Compound & Symmetry & Functional & Result \\
\hline
Na2LiCrH6 & Fm-3m & DFT (r2SCAN) & first-neighbor distance r(Cr–H) 1.72 Å; first-neighbor distance r(Li–H) 1.94 Å; first-neighbor distance r(Na–H) 2.59 Å \\
C18H8B2N4O4 & P-1 & r2SCAN+rVV10 & first-neighbor distance r(C–H) 1.08 Å; first-neighbor distance r(C–N) 1.16 Å; first-neighbor distance r(C–O) 1.37 Å; closest C–C contact distance 1.38 Å; first-neighbor distance r(B–O) 1.39 Å \\
MgZr2Ni & P4mm & DFT (r2SCAN) & first-neighbor distance r(Zr–Ni) 2.69 Å; first-neighbor distance r(Mg–Ni) 2.76 Å; closest Zr–Zr contact distance 3.13 Å \\
Ga2TaNb2S6 & R32 & r2SCAN+rVV10 & first-neighbor distance r(Nb–S) 2.48 Å; first-neighbor distance r(Ta–S) 2.48 Å; first-neighbor distance r(Ga–S) 2.63 Å \\
Ca11InP9 & Iba2 & DFT (r2SCAN) & closest P–P contact distance 2.25 Å; first-neighbor distance r(In–P) 2.61 Å; first-neighbor distance r(Ca–P) 2.74 Å \\
Ba4AuGa & P4/mmm & r2SCAN+rVV10 & first-neighbor distance r(Ba–Au) 3.42 Å; first-neighbor distance r(Ba–Ga) 3.45 Å \\
Tl3Ba2NpS6 & C2/m & r2SCAN+rVV10 & first-neighbor distance r(Np–S) 2.60 Å; first-neighbor distance r(Tl–S) 3.03 Å; first-neighbor distance r(Ba–S) 3.11 Å \\
ZrCuAu2Zn2 & P-3m1 & DFT (r2SCAN) & first-neighbor distance r(Au–Zn) 2.56 Å; first-neighbor distance r(Cu–Zn) 2.77 Å; first-neighbor distance r(Zr–Au) 2.91 Å \\
Tl2Pb3CeSe6 & C2/m & r2SCAN+rVV10 & first-neighbor distance r(Ce–Se) 2.86 Å; first-neighbor distance r(Pb–Se) 2.95 Å; first-neighbor distance r(Tl–Se) 3.17 Å \\
Tl3Cd2MnF9 & P-3m1 & r2SCAN+U & first-neighbor distance r(Mn–F) 2.10 Å; first-neighbor distance r(Cd–F) 2.21 Å; first-neighbor distance r(Tl–F) 3.06 Å \\
Ce11Ni4In9 & Cmmm & DFT (r2SCAN) & first-neighbor distance r(Ce–Ni) 2.84 Å; first-neighbor distance r(Ni–In) 2.93 Å; first-neighbor distance r(Ce–In) 3.25 Å \\
As5Te7I & Cm & r2SCAN+rVV10 & first-neighbor distance r(As–Te) 2.64 Å; first-neighbor distance r(As–I) 2.68 Å \\
MoCr4Ga & F-43m & DFT (r2SCAN) & closest Cr–Cr contact distance 2.37 Å; first-neighbor distance r(Cr–Ga) 2.78 Å; first-neighbor distance r(Mo–Cr) 2.78 Å \\
high boracite (Mg3B7O13Cl) & - & DFT (r2SCAN) & first-neighbor distance r(B–O) 1.43 Å; first-neighbor distance r(Mg–O) 2.03 Å; first-neighbor distance r(Mg–Cl) 3.01 Å \\
Cu8Zn3Si & P1 & DFT (r2SCAN) & first-neighbor distance r(Cu–Si) 2.48 Å; first-neighbor distance r(Cu–Zn) 2.50 Å; closest Cu–Cu contact distance 2.52 Å \\
LaSc2Zn9 & R-3m & DFT (r2SCAN) & closest Zn–Zn contact distance 2.57 Å; first-neighbor distance r(Sc–Zn) 2.99 Å; first-neighbor distance r(La–Zn) 3.07 Å \\
Zr2Al3Si2 & C2/m & DFT (r2SCAN) & closest Si–Si contact distance 2.34 Å; first-neighbor distance r(Al–Si) 2.53 Å; first-neighbor distance r(Zr–Si) 2.71 Å \\
RbBe2InF8 & C2/m & DFT (r2SCAN) & first-neighbor distance r(Be–F) 1.48 Å; first-neighbor distance r(In–F) 2.06 Å; first-neighbor distance r(Rb–F) 2.88 Å \\
Pu2MnH6 & Fm-3m & DFT (r2SCAN) & first-neighbor distance r(Mn–H) 1.68 Å; first-neighbor distance r(Pu–H) 2.52 Å \\
Ni3PtGe4 & Pm & DFT (r2SCAN) & first-neighbor distance r(Ni–Ge) 2.30 Å; first-neighbor distance r(Pt–Ge) 2.43 Å \\
ScHfZnGa & F-43m & DFT (r2SCAN) & first-neighbor distance r(Hf–Zn) 2.86 Å; first-neighbor distance r(Sc–Ga) 2.86 Å; first-neighbor distance r(Sc–Zn) 2.86 Å \\
Ba4TiBi4 & P-43n & r2SCAN+rVV10 & first-neighbor distance r(Ti–Bi) 2.73 Å; first-neighbor distance r(Ba–Bi) 3.56 Å \\
Ra5Po4S & Immm & r2SCAN+rVV10 & first-neighbor distance r(Ra–S) 3.38 Å; first-neighbor distance r(Ra–Po) 3.59 Å \\
BaCuAs2 & Fmm2 & DFT (r2SCAN) & closest As–As contact distance 2.44 Å; first-neighbor distance r(Cu–As) 2.44 Å; first-neighbor distance r(Ba–As) 3.30 Å \\